Calculated properties

| crystal | case | theory | remark | result |
|---|---|---|---|---|
| NH2/H-terminated Si(100)-(2×1) (one of each per dimer, all NH2 on the same side of the dimer row) | Si atom (bonded to H and 3 Cl, and to N of the surface) of intact adsorbed SiHCl3, coverage 0.85 per nm² | PBEsol ΔSCF on r²SCAN+rVV10 geometries | its lab check passed, but had no case like this | binding energy E_b of the silicon 2p3/2 level with respect to the vacuum level of the surface without adsorbates (calibrated to one measured line) 106.46 eV; XPS chemical shift of Si 2p3/2 from the substrate component 3.07 eV |
| (101) surface of α-cristobalite SiO2 with a single-silanol density of 4.9 nm⁻² | surface Si atom (bonded to 3 O, and to S of the adsorbate; 1.4 Å below the adsorbate-free surface's top heavy atom) beside reacted atomic S (turned into HOS (with OH from the slab, on Si)), coverage 0.61 per nm² | HSE06 ΔSCF on r²SCAN+rVV10 geometries | its lab check passed, but had no case like this; other products may be lower | binding energy E_b of the silicon 2p3/2 level with respect to the vacuum level of the surface without adsorbates (calibrated to one measured line) 108.36 eV; XPS chemical shift of Si 2p3/2 from the substrate component -0.33 eV |
| clean Cu(111) | Si atom (bonded to N and 3 C) of intact adsorbed SiMe3(NMe2), coverage 1.14 per nm² | r²SCAN ΔSCF on r²SCAN+rVV10 geometries | its lab check passed, but had no case like this; the hole is probably overscreened in this small cell | Si 2p3/2 core-level binding energy relative to E_F (calibrated against one experimental peak) 101.06 eV |
| NiSi(010) (clean surface, Pnma indexing, b = shortest axis) | surface Si atom (bonded to 4 Ni, and to C of the adsorbate; 0.1 Å above the adsorbate-free surface's top heavy atom) beside intact adsorbed CF2, coverage 0.89 per nm² | PBEsol ΔSCF on r²SCAN+rVV10 geometries | its lab check passed, but had no case like this; the thin slab distorts; the surface is metastable, as it has a lower form; at best metastable, as a reacted form is lower; a bond of the surface opens | Si 2p3/2 core-level binding energy relative to E_F (calibrated against one experimental peak) 99.33 eV; XPS chemical shift of Si 2p3/2 from the substrate component -0.43 eV |
| a-InGaZnO4 (6.9 OH/nm²) | Si atom (bonded to H and 3 N, and to O of the surface) of intact adsorbed SiH(NMe2)3, coverage 0.86 per nm² | PBEsol ΔSCF on r²SCAN+rVV10 geometries | its lab check passed, but had no case like this; one small patch, and a learned potential made the glass; the surface is metastable, as it has a lower form; at best metastable, as a reacted form is lower | binding energy E_b of the silicon 2p3/2 level with respect to the vacuum level of the surface without adsorbates (calibrated to one measured line) 105.88 eV |
| bare CoSi2(111) slab whose topmost trilayer is Si–Co–Si | surface Si atom (bonded to 3 Co and 3 Si, and to Cl of the adsorbate; level with the adsorbate-free surface's top heavy atom; one of 2 alike) beside reacted BCl3 (split into BCl2 (on Co and Si) and Cl (on Co and Si)), coverage 0.91 per nm² | r²SCAN ΔSCF on r²SCAN+rVV10 geometries | its lab check passed, but had no case like this; other products may be lower | Si 2p3/2 core-level binding energy relative to E_F (calibrated against one experimental peak) 99.31 eV; XPS chemical shift of Si 2p3/2 from the substrate component -0.08 eV; initial-state contribution to the Si 2p3/2 core-level shift relative to the substrate peak 0.17 eV; final-state (screening) contribution to the Si 2p3/2 binding energy shift from the substrate line -0.25 eV |
| clean RuAl(110) | Si atom (bonded to 2 H, and to 2 Ru of the surface) of intact adsorbed SiH2, coverage 1.00 per nm² | r²SCAN ΔSCF on r²SCAN+rVV10 geometries | its lab check passed, but had no case like this; at best metastable, as a reacted form is lower | Si 2p3/2 core-level binding energy relative to E_F (calibrated against one experimental peak) 98.69 eV |
| TiSi2(001) (Strukturbericht C54, clean surface) | surface Si atom (bonded to 4 Ti and 3 Si, and to Zn of the adsorbate; level with the adsorbate-free surface's top heavy atom; one of 2 alike) beside intact adsorbed ZnEt2, coverage 0.64 per nm² | PBEsol ΔSCF on r²SCAN+rVV10 geometries | its lab check passed, but had no case like this; the thin slab distorts; the surface is metastable, as it has a lower form | Si 2p3/2 core-level binding energy relative to E_F (calibrated against one experimental peak) 99.18 eV; XPS chemical shift of Si 2p3/2 from the substrate component 0.02 eV |
| β-Si3N4(0001) slab terminated by 6.0 NH2 and 6.0 NH per square nanometer of surface | Si atom (in Cl5Si2; bonded to 2 Cl and Si, and to N of the surface) of the adsorbed product of the step N-H* + Si2Cl6 → N-Si(SiCl3)Cl2* + HCl (SiCl3 = trichlorosilyl), coverage 0.67 per nm² | PBEsol ΔSCF on r²SCAN+rVV10 geometries | its lab check passed, but had no case like this; the product may have lower forms | binding energy E_b of the silicon 2p3/2 level with respect to the vacuum level of the surface without adsorbates (calibrated to one measured line) 106.47 eV; XPS chemical shift of Si 2p3/2 from the substrate component 1.92 eV |
| (0001) face of ruthenium with 25% of its hcp hollows filled by oxygen in a 2×2 superstructure | Si atom (in C3H9Si; bonded to 3 C, and to O of the surface) of reacted SiHMe3 (split into C3H9Si (on O) and H (on Ru)), coverage 0.99 per nm² | r²SCAN ΔSCF on r²SCAN+rVV10 geometries | its lab check passed, but had no case like this; other products may be lower | Si 2p3/2 core-level binding energy relative to E_F (calibrated against one experimental peak) 100.84 eV |